Calculated properties

When the band of the rock of CH3 bonded to Si (the highest in wavenumber of 3 such; 3 modes per cell) at the reacting site after the step Hf-O-H* + SiMe3(NMe2) → Hf-O-SiMe3* + HNMe2 (earlier: HfCl4 binds at O-H and loses Cl as HCl, then H2O replaces the grafted group's Cl with OH, releasing HCl (three times)) on α-cristobalite SiO2(101) with 4.9 single silanols per nm² (1.6 nm² cell) is calculated with r2SCAN+rVV10 (remark: not checked against measurements; the product may have lower forms), the IIR per cell (E ⊥ surface) is 110 km/mol.